First-principles data

r2SCAN predicts that an O vacancy near the SiO2/polar-Al0.25Ga0.75N interfaces (1.1 Å into the amorphous SiO2 from interface 2, the N face, (000-1), of Al0.25Ga0.75N against SiO2, total charge 0, reaction: Si-Si + a free H atom → Si• + H-Si, or a bridge of H) (remark: one path at one site in one model; only H's modes are counted, with one too many at the saddle; not checked against measurements) has a zero-point correction to the forward barrier (with hydrogen) of 0.093 eV, a zero-point correction to the forward barrier (with deuterium) of 0.066 eV, a zero-point correction to the reverse barrier (with hydrogen) of -0.102 eV, a zero-point correction to the reverse barrier (with deuterium) of -0.072 eV, a zero-point correction to the reaction energy (with hydrogen) of 0.195 eV and a zero-point correction to the reaction energy (with deuterium) of 0.138 eV. r2SCAN molecular dynamics predicts that a recoiling Se atom in WSe2 (2H polytype, bonded to 3 W, 150-atom cell at 0 K, at r2SCAN+rVV10's lattice, kicked along [-0.11 -0.89 1 -0.55], 104° from pointing at a bonded neighbour, on a line that passes 1.2 Å from the Se atom 4.9 Å ahead, one trajectory after a recoil of 11.9 eV) (remark: may be off, as a trajectory didn't conserve energy well) has a kinetic energy of the struck atom (at 694.47 fs) of 0.08 eV and a kinetic energy of the struck atom (at 1039.47 fs) of 0.07 eV.